Computed values

r2SCAN+rVV10 predicts that HfO2:Al,Gd (antipolar Pbca, Al = 3.12% of cations, Gd = 3.12% of cations, compensating V_O = 1.56% of O sites) (relaxed lattice parameters and positions (zero stress), one Hf30AlGdO63 SQS, no configurational averaging) (remark: not checked against measurements) has a short lattice constant of the pseudocubic cell of 4.999 Å, a b_pc (a_pc ≤ b_pc ≤ c_pc) of 5.061 Å and a longest edge of the pseudocubic cell of 5.216 Å.

DFT-r2SCAN gives silicon-doped ZrO2 in the polar Pca2_1 phase, Si on 6.25% of cation sites (in-plane cell vectors of the polar phase's (111) plane scaled by -2% biaxial strain, own orientation of lowest energy, one special quasi-random Zr30Si2O64 cell) (remark: not checked against measurements; the best-oriented polar phase is strongly distorted) a short lattice constant of the pseudocubic cell of 5.028 Å, a b_pc (a_pc ≤ b_pc ≤ c_pc) of 5.054 Å and a longest edge of the pseudocubic cell of 5.288 Å.

r2SCAN+rVV10 gives monoclinic (P21/c) HfO2 with Sc on 12.5% of the cation sites and compensating vacancies on 3.12% of the O sites (clamped to the polar phase's (001) plane at +2% biaxial strain, in its own lowest orientation, one quasi-random Hf28Sc4O62 cell) (remark: not checked against measurements) a short lattice constant of the pseudocubic cell of 5.122 Å, a b_pc (a_pc ≤ b_pc ≤ c_pc) of 5.130 Å and a longest edge of the pseudocubic cell of 5.309 Å.

r2SCAN+rVV10 gives monoclinic (P21/c) ZrO2 with Ga on 6.25% of the cation sites and compensating vacancies on 1.56% of the O sites (clamped to the polar phase's (001) plane at 0% biaxial strain, in its own lowest orientation, one quasi-random Zr30Ga2O63 cell) (remark: not checked against measurements) a short lattice constant of the pseudocubic cell of 5.051 Å, a b_pc (a_pc ≤ b_pc ≤ c_pc) of 5.261 Å and a longest edge of the pseudocubic cell of 5.282 Å.

DFT-r2SCAN predicts that Ca-doped monoclinic HfO2 (P21/c) with Ca on 3.12% of cation sites and charge-compensating vacancies on 1.56% of O sites (in-plane cell vectors of the polar phase's (111) plane scaled by +2% biaxial strain, own orientation of lowest energy, one special quasi-random Hf31CaO63 cell) (remark: not checked against measurements) has a short lattice constant of the pseudocubic cell of 4.957 Å, a b_pc (a_pc ≤ b_pc ≤ c_pc) of 5.128 Å and a longest edge of the pseudocubic cell of 5.315 Å.

DFT-PBEsol gives Al-V co-doped m-ZrO2 (P21/c), 6.25 cat% Al and 6.25 cat% V (relaxed lattice parameters and positions (zero stress), one Zr28Al2V2O64 SQS, no configurational averaging) (remark: not checked against measurements) a short lattice constant of the pseudocubic cell of 5.094 Å, a b_pc (a_pc ≤ b_pc ≤ c_pc) of 5.136 Å and a longest edge of the pseudocubic cell of 5.319 Å.

DFT-r2SCAN predicts that the tetragonal (P42/nmc) phase of Hf0.5Zr0.5O2 doped with In on 18.8% of cation sites, with 4.69% of the O sites vacant for charge compensation (relaxed lattice parameters and positions (zero stress), one Hf13Zr13In6O61 SQS, no configurational averaging) (remark: not checked against measurements; the tetragonal cell is distorted, and is tetragonal only on average; nearer to cubic than to tetragonal) has a short lattice constant of the pseudocubic cell of 5.116 Å, a b_pc (a_pc ≤ b_pc ≤ c_pc) of 5.116 Å and a longest edge of the pseudocubic cell of 5.136 Å.

r2SCAN+rVV10 gives Sc,Ta co-doped antipolar orthorhombic Pbca ZrO2 with 6.25% Sc and 6.25% Ta on the cation sites (relaxed lattice parameters and positions (zero stress), one Zr28Sc2Ta2O64 SQS, no configurational averaging) (remark: not checked against measurements) a short lattice constant of the pseudocubic cell of 5.016 Å, a b_pc (a_pc ≤ b_pc ≤ c_pc) of 5.070 Å and a longest edge of the pseudocubic cell of 5.245 Å.

DFT-HSE06 gives Al,Si-codoped t-ZrO2 (P42/nmc) with 6.25% Al and 3.12% Si on the cation sublattice and 1.56% of O sites vacant for charge compensation (relaxed lattice parameters and positions (zero stress), one Zr29Al2SiO63 SQS, no configurational averaging) (remark: not checked against measurements; the tetragonal cell is distorted, and is tetragonal only on average) a short lattice constant of the pseudocubic cell of 5.060 Å, a b_pc (a_pc ≤ b_pc ≤ c_pc) of 5.064 Å and a longest edge of the pseudocubic cell of 5.187 Å.

DFT-r2SCAN predicts that the non-polar Pbcn phase of HfO2 with 12.5% of the cations replaced by Fe and 3.12% of the O sites vacant for charge compensation (relaxed lattice parameters and positions (zero stress), one Hf28Fe4O62 SQS, no configurational averaging) (remark: not checked against measurements) has a short lattice constant of the pseudocubic cell of 4.891 Å, a b_pc (a_pc ≤ b_pc ≤ c_pc) of 5.202 Å and a longest edge of the pseudocubic cell of 5.686 Å.

DFT-PBEsol gives tetragonal (P42/nmc) Hf0.5Zr0.5O2 with uncompensated vacancies on 6.25% of the O sites (stress-free, one quasi-random Hf16Zr16O60 cell) (remark: not checked against measurements) a short lattice constant of the pseudocubic cell of 5.044 Å, a b_pc (a_pc ≤ b_pc ≤ c_pc) of 5.052 Å and a longest edge of the pseudocubic cell of 5.147 Å.

DFT (LDA) predicts that Sb-doped monoclinic ZrO2 (P21/c) with Sb on 18.8% of cation sites and charge-compensating vacancies on 4.69% of O sites (relaxed lattice parameters and positions (zero stress), one Zr26Sb6O61 SQS, no configurational averaging) (remark: not checked against measurements) has a short lattice constant of the pseudocubic cell of 5.155 Å, a b_pc (a_pc ≤ b_pc ≤ c_pc) of 5.165 Å and a longest edge of the pseudocubic cell of 5.344 Å.

DFT-r2SCAN predicts that Zn-doped monoclinic ZrO2 (P21/c) with Zn on 3.12% of cation sites and charge-compensating vacancies on 1.56% of O sites (relaxed lattice parameters and positions (zero stress), one Zr31ZnO63 SQS, no configurational averaging) (remark: not checked against measurements) has a short lattice constant of the pseudocubic cell of 5.158 Å, a b_pc (a_pc ≤ b_pc ≤ c_pc) of 5.215 Å and a longest edge of the pseudocubic cell of 5.331 Å.

DFT-r2SCAN predicts that ZrO2:Gd,Ge (antipolar Pbca, Gd = 12.5% of cations, Ge = 6.25% of cations, compensating V_O = 3.12% of O sites) (relaxed lattice parameters and positions (zero stress), one Zr26Gd4Ge2O62 SQS, no configurational averaging) (remark: not checked against measurements) has a short lattice constant of the pseudocubic cell of 5.114 Å, a b_pc (a_pc ≤ b_pc ≤ c_pc) of 5.140 Å and a longest edge of the pseudocubic cell of 5.270 Å.

DFT-r2SCAN gives the tetragonal (P42/nmc) phase of Hf0.5Zr0.5O2 doped with La on 12.5% of cation sites, with 3.12% of the O sites vacant for charge compensation (relaxed lattice parameters and positions (zero stress), one Hf14Zr14La4O62 SQS, no configurational averaging) (remark: not checked against measurements; the tetragonal cell is distorted, and is tetragonal only on average) a short lattice constant of the pseudocubic cell of 5.171 Å, a b_pc (a_pc ≤ b_pc ≤ c_pc) of 5.188 Å and a longest edge of the pseudocubic cell of 5.189 Å.

r2SCAN+rVV10 gives the tetragonal (P42/nmc) phase of ZrO2 doped with Sc on 6.25% of cation sites, with 1.56% of the O sites vacant for charge compensation (in-plane cell vectors of the polar phase's (111) plane scaled by 0% biaxial strain, own orientation of lowest energy, one special quasi-random Zr30Sc2O63 cell) (remark: not checked against measurements) a short lattice constant of the pseudocubic cell of 5.081 Å, a b_pc (a_pc ≤ b_pc ≤ c_pc) of 5.085 Å and a longest edge of the pseudocubic cell of 5.189 Å.

DFT-HSE06 gives the tetragonal (P42/nmc) phase of ZrO2 doped with Sr on 6.25% of cation sites, with 3.12% of the O sites vacant for charge compensation (relaxed lattice parameters and positions (zero stress), one Zr30Sr2O62 SQS, no configurational averaging) (remark: not checked against measurements) a short lattice constant of the pseudocubic cell of 5.106 Å, a b_pc (a_pc ≤ b_pc ≤ c_pc) of 5.121 Å and a longest edge of the pseudocubic cell of 5.177 Å.

r2SCAN+rVV10 gives the antipolar Pbca phase of HfO2 with 6.25% Ce substitution on the cation sublattice (in-plane cell vectors of the polar phase's (111) plane scaled by -3% biaxial strain, own orientation of lowest energy, one special quasi-random Hf30Ce2O64 cell) (remark: not checked against measurements) a short lattice constant of the pseudocubic cell of 4.976 Å, a b_pc (a_pc ≤ b_pc ≤ c_pc) of 5.020 Å and a longest edge of the pseudocubic cell of 5.179 Å.

DFT-PBEsol predicts that Al,Ce-codoped t-HfO2 (P42/nmc) with 12.5% Al and 6.25% Ce on the cation sublattice and 3.12% of O sites vacant for charge compensation (relaxed lattice parameters and positions (zero stress), one Hf26Al4Ce2O62 SQS, no configurational averaging) (remark: not checked against measurements; the tetragonal cell is distorted, and is tetragonal only on average) has a short lattice constant of the pseudocubic cell of 5.048 Å, a b_pc (a_pc ≤ b_pc ≤ c_pc) of 5.065 Å and a longest edge of the pseudocubic cell of 5.185 Å.

DFT-PBEsol gives cerium-doped Hf0.5Zr0.5O2, monoclinic P21/c polymorph, 6.25% cation-site doping (in-plane cell vectors of the polar phase's (111) plane scaled by +1% biaxial strain, own orientation of lowest energy, one special quasi-random Hf15Zr15Ce2O64 cell) (remark: not checked against measurements) a short lattice constant of the pseudocubic cell of 4.953 Å, a b_pc (a_pc ≤ b_pc ≤ c_pc) of 5.097 Å and a longest edge of the pseudocubic cell of 5.317 Å.

DFT (LDA) predicts that antipolar orthorhombic (Pbca) HfO2 with La on 12.5% of the cation sites, Ti on 6.25% of the cation sites and compensating vacancies on 3.12% of the O sites (stress-free, one quasi-random Hf26La4Ti2O62 cell) (remark: not checked against measurements) has a short lattice constant of the pseudocubic cell of 5.024 Å, a b_pc (a_pc ≤ b_pc ≤ c_pc) of 5.094 Å and a longest edge of the pseudocubic cell of 5.189 Å.

DFT-HSE06 predicts that Y-Nb co-doped m-Hf0.5Zr0.5O2 (P21/c), 12.5 cat% Y and 12.5 cat% Nb (relaxed lattice parameters and positions (zero stress), one Hf12Zr12Y4Nb4O64 SQS, no configurational averaging) (remark: not checked against measurements) has a short lattice constant of the pseudocubic cell of 5.153 Å, a b_pc (a_pc ≤ b_pc ≤ c_pc) of 5.197 Å and a longest edge of the pseudocubic cell of 5.336 Å.

DFT (LDA) gives tetragonal (P42/nmc) Hf0.25Zr0.75O2 with Y on 12.5% of the cation sites and compensating vacancies on 3.12% of the O sites (stress-free, one quasi-random Zr21Hf7Y4O62 cell) (remark: not checked against measurements) a short lattice constant of the pseudocubic cell of 5.063 Å, a b_pc (a_pc ≤ b_pc ≤ c_pc) of 5.066 Å and a longest edge of the pseudocubic cell of 5.083 Å.

DFT-PBEsol predicts that P42/nmc-phase ZrO2 (tetragonal) (epitaxially strained to the (011) plane of the polar phase at -2% biaxial strain, in its own lowest-energy orientation) (remark: not checked against measurements) has a short lattice constant of the pseudocubic cell of 5.051 Å, a b_pc (a_pc ≤ b_pc ≤ c_pc) of 5.051 Å and a longest edge of the pseudocubic cell of 5.152 Å.

r2SCAN+rVV10 gives the non-polar Pbcn phase of Hf0.5Zr0.5O2 with 3.12% of the cations replaced by Mn and 1.56% of the O sites vacant for charge compensation (relaxed lattice parameters and positions (zero stress), one Zr16Hf15MnO63 SQS, no configurational averaging) (remark: not checked against measurements) a short lattice constant of the pseudocubic cell of 4.972 Å, a b_pc (a_pc ≤ b_pc ≤ c_pc) of 5.196 Å and a longest edge of the pseudocubic cell of 5.649 Å.

DFT-PBEsol gives the tetragonal (P42/nmc) phase of HfO2 doped with Gd on 12.5% of cation sites, with 3.12% of the O sites vacant for charge compensation (in-plane cell vectors of the polar phase's (001) plane scaled by 0% biaxial strain, own orientation of lowest energy, one special quasi-random Hf28Gd4O62 cell) (remark: not checked against measurements; the tetragonal cell is distorted, and is tetragonal only on average) a short lattice constant of the pseudocubic cell of 5.063 Å, a b_pc (a_pc ≤ b_pc ≤ c_pc) of 5.121 Å and a longest edge of the pseudocubic cell of 5.250 Å.

DFT (LDA) gives monoclinic (P21/c) ZrO2 with Gd on 12.5% of the cation sites, Ti on 6.25% of the cation sites and compensating vacancies on 3.12% of the O sites (stress-free, one quasi-random Zr26Gd4Ti2O62 cell) (remark: not checked against measurements) a short lattice constant of the pseudocubic cell of 5.127 Å, a b_pc (a_pc ≤ b_pc ≤ c_pc) of 5.203 Å and a longest edge of the pseudocubic cell of 5.230 Å.

DFT-HSE06 predicts that Mg-doped monoclinic Hf0.5Zr0.5O2 (P21/c) with Mg on 9.38% of cation sites and charge-compensating vacancies on 4.69% of O sites (relaxed lattice parameters and positions (zero stress), one Zr15Hf14Mg3O61 SQS, no configurational averaging) (remark: not checked against measurements) has a short lattice constant of the pseudocubic cell of 5.146 Å, a b_pc (a_pc ≤ b_pc ≤ c_pc) of 5.146 Å and a longest edge of the pseudocubic cell of 5.293 Å.

DFT-PBEsol gives monoclinic (P21/c) ZrO2 with Ge on 6.25% of the cation sites (clamped to the polar phase's (001) plane at -1% biaxial strain, in its own lowest orientation, one quasi-random Zr30Ge2O64 cell) (remark: not checked against measurements) a short lattice constant of the pseudocubic cell of 4.982 Å, a b_pc (a_pc ≤ b_pc ≤ c_pc) of 5.226 Å and a longest edge of the pseudocubic cell of 5.317 Å.

DFT-PBEsol gives tetragonal (P42/nmc) ZrO2 with Pb on 6.25% of the cation sites and compensating vacancies on 3.12% of the O sites (stress-free, one quasi-random Zr30Pb2O62 cell) (remark: not checked against measurements) a short lattice constant of the pseudocubic cell of 5.104 Å, a b_pc (a_pc ≤ b_pc ≤ c_pc) of 5.145 Å and a longest edge of the pseudocubic cell of 5.145 Å.

DFT-r2SCAN gives silicon-doped Hf0.5Zr0.5O2 in the polar Pca2_1 phase, Si on 6.25% of cation sites (in-plane cell vectors of the polar phase's (001) plane scaled by +1% biaxial strain, own orientation of lowest energy, one special quasi-random Hf15Zr15Si2O64 cell) (remark: not checked against measurements) a short lattice constant of the pseudocubic cell of 5.015 Å, a b_pc (a_pc ≤ b_pc ≤ c_pc) of 5.085 Å and a longest edge of the pseudocubic cell of 5.373 Å.

DFT-PBEsol predicts that dual cation-doped m-Hf0.5Zr0.5O2 (P21/c) with Gd on 12.5% and Ce on 6.25% of cation sites and charge-compensating vacancies on 3.12% of O sites (relaxed lattice parameters and positions (zero stress), one Hf13Zr13Gd4Ce2O62 SQS, no configurational averaging) (remark: not checked against measurements) has a short lattice constant of the pseudocubic cell of 5.195 Å, a b_pc (a_pc ≤ b_pc ≤ c_pc) of 5.234 Å and a longest edge of the pseudocubic cell of 5.349 Å.